Computed values

At the r2SCAN+rVV10 level, Tl₃GdI₆ (C2, monoclinic) shows an E_form of -1.04 eV atom⁻¹.
At the r2SCAN+U level, AlV₂F₉ (P-3m1, trigonal) shows an E_form of -3.40 eV atom⁻¹.
According to r2SCAN+U+rVV10, Cs₂SrMnBr₆ (P-3m1, trigonal) has an E_form of -1.93 eV atom⁻¹.
At the DFT (r2SCAN) level, LaB₂C₂ (I4/mcm, tetragonal) shows an E_form of -0.52 eV atom⁻¹.
At the r2SCAN+rVV10 level, Cs₂KBi₂Cl₉ (P321, trigonal) shows an E_form of -1.75 eV atom⁻¹.
At the DFT (r2SCAN) level, AgAu5Zn2 (Pbam) shows an E_form of -0.13 eV atom⁻¹.
At the DFT (r2SCAN) level, TbVO4 (I41/amd) shows an E_form of -3.31 eV atom⁻¹.
According to DFT (r2SCAN), Y₁₃Ru₂ (P-1, triclinic) has an E_form of -0.10 eV atom⁻¹.